{"compound": "c-Si", "system": "Al_Si–Ga_Si center, charge -1, spin 1/2, about C3v symmetry, nucleus: Si with 3 Si at 2.34 to 2.36 Å and 1 Ga at 2.37 Å, 2.37 Å from the atom with the most spin, mean of 3 alike", "method": "r2SCAN on HSE06 geometries", "remark": "the isotropic part lacks core polarization", "isotropic hyperfine constant a(²⁹Si) [MHz]": -7.63, "anisotropic ²⁹Si hyperfine constant b (A∥ = a + 2b) [MHz]": -2.91}